First-principles data

Formula	System	Functional	Remark	O-H stretching mode frequency (harmonic) [cm⁻¹]	O–H distance [Å]	net atomic charge of H from Bader analysis [e]
interstitial H in amorphous In-Zn oxide (In:Zn = 1:5)	charge +1, as a hydroxyl whose O is bonded to Zn at 1.93 Å, Zn at 1.97 Å, with the next O 1.84 Å from H	r2SCAN	a learned potential made the glass; this method's wavenumbers just missed their lab check	3376	0.982	0.60
interstitial H in amorphous In-Ge oxide (In:Ge = 5:1)	charge +1, as a hydroxyl whose O is bonded to In at 2.10 Å, In at 2.18 Å, In at 2.50 Å, with the next O 1.54 Å from H	r2SCAN	a learned potential made the glass; this method's wavenumbers just missed their lab check	2663	1.019	0.63
H_i in a-In-Ga-Mg-O (In:Ga:Mg = 1:1:1)	total charge +1, hydroxyl O with neighbours Mg (1.97 Å) and In (2.14 Å), 1.6 Å between H and the next O	r2SCAN	a learned potential made the glass; this method's wavenumbers just missed their lab check	3165	0.991	0.62
interstitial H in non-crystalline In-Sn oxide of metal ratio In:Sn = 5:1	q = +1, H attached to an O that binds Sn at 2.14 Å, In at 2.23 Å and In at 2.59 Å, with the second-nearest O 1.64 Å from H	r2SCAN	a learned potential made the glass; this method's wavenumbers just missed their lab check	3175	0.989	0.59
H_i in a-In-Sn-Zn-O (In:Sn:Zn = 1:1:1)	charge state -1, present as –OH, cation shell of O: Zn (2.03 Å), Sn (2.10 Å), Zn (2.18 Å), second O neighbor of H at 1.57 Å	r2SCAN	a learned potential made the glass; this method's wavenumbers just missed their lab check	2849	1.008	0.62
H_i in a-In-Hf-Zn-O (In:Hf:Zn = 3:1:2)	charge +1 (hydroxyl), O–Zn bond lengths 1.99 and 2.10 Å, O–In 2.28 Å, H to next O 1.95 Å	r2SCAN	a learned potential made the glass; this method's wavenumbers just missed their lab check	3548	0.976	0.59
H_i in a-In-W-Zn-O (In:W:Zn = 3:1:2)	charge -1 (hydroxyl), O–Zn bond lengths 2.03 and 2.05 Å, O–In 2.43 Å, H to next O 2.55 Å	r2SCAN	a learned potential made the glass; this method's wavenumbers just missed their lab check	3670	0.971	0.58